DFT (PBEsol) gives a free-standing 3 nm thick (111) film of nickel (Ni) (Fm-3m) (15 atomic layers, 300 K, current along [10-1], by projection on atomic spheres) a share of the ballistic conductance (layer 7 from the top) of 6.7 % and a share of the ballistic conductance (layer 8 from the top) of 6.7 %.
r2SCAN meta-GGA gives a free-standing 4.03 nm thick (110) film of Os-Al compound OsAl (Pm-3m) (19 atomic layers, 300 K, current along [001], by projection on atomic spheres) a share of the ballistic conductance (layer 1 from the top, Al/Os) of 6.5 %, a share of the ballistic conductance (layer 2 from the top, Al/Os) of 5.6 %, a share of the ballistic conductance (layer 3 from the top, Al/Os) of 4.6 %, a share of the ballistic conductance (layer 4 from the top, Al/Os) of 5.0 %, a share of the ballistic conductance (layer 5 from the top, Al/Os) of 5.2 % and a share of the ballistic conductance (layer 6 from the top, Al/Os) of 5.2 %.
r2SCAN meta-GGA predicts that a free-standing 3.1 nm thick (110) film of PtAl (P213) (54 atomic layers, both faces Al-terminated and cut 0.65 Å above the next Al/Pt layer, 300 K, current along [001], by projection on atomic spheres) has a share of the ballistic conductance (layer 13 from the top, Al) of 0.3 %, a share of the ballistic conductance (layer 14 from the top, Al/Pt) of 2.3 %, a share of the ballistic conductance (layer 15 from the top, Pt) of 2.1 %, a share of the ballistic conductance (layer 16 from the top, Pt) of 1.9 %, a share of the ballistic conductance (layer 17 from the top, Al/Pt) of 2.1 % and a share of the ballistic conductance (layer 18 from the top, Al) of 0.2 %.
r2SCAN meta-GGA gives a free-standing 1.56 nm diameter [2-1-10] nanowire of tantalum nitride (TaN) (P-6m2) (52 atoms per repeat, as Ta26N26, 300 K, current along the wire, by projection on atomic spheres) (remark: magnetic here, unlike the bulk, perhaps spuriously; another spin state competes) a share of the ballistic conductance (on the undercoordinated atoms) of 70.0 %.